Simulation summary

Calculations on cubic quadruple perovskite CaMn$_{7}$O$_{12}$ with HLE17 (remark: not the ground state) yield a density of states within about 0.4 eV of the Fermi energy of 0.145 states/eV per atom, a spin polarization around the Fermi energy of 100 % and a max. atomic spin moment m$_{s}$ of 4.006 μ_B.
With AM05, we obtain for BaSrHgGe (P42/mmc) a density of states within about 0.4 eV of the Fermi energy of 0.498 states/eV per atom.
Calculations on Hf$_{2}$Mo$_{2}$N$_{7}$Ti$_{3}$ (No. 160) (on the lattice of Cr2Ti3Hf2N7) with r2SCAN yield a density of states within about 0.4 eV of the Fermi energy of 0.439 states/eV per atom.
With MS-PBEl, we obtain for spinel NiRh$_{2}$S$_{4}$ a density of states within about 0.4 eV of the Fermi energy of 0.623 states/eV per atom.